Calculated properties

CdHgSb$_8$Sn$_4$Zn$_2$ [No. 5] by HSE06 -> average DOS within approximately ±0.4 eV of the Fermi level 0.094 states/eV per atom
CHf$_2$N$_3$Ta$_2$ (11$\bar{2}$0) surface [No. 164], 7.7 Å film by HSE06 -> calculated VBM–CBM gap 0.00 eV
Cd$_2$MgSSe$_2$ (11$\bar{2}$0) surface [No. 156], 7.8 Å film by HISS+SOC -> ionization potential 6.52 eV
CaCs$_2$H$_4$ [No. 139], neutral vacancy on the hydrogen sublattice (V$_{\mathrm{H}}$) (1-fold site), 35-atom cell by PBEsol -> M$_{tot}$ per cell 1 Bohr magnetons, highest spin moment of any atom 0.033 Bohr magnetons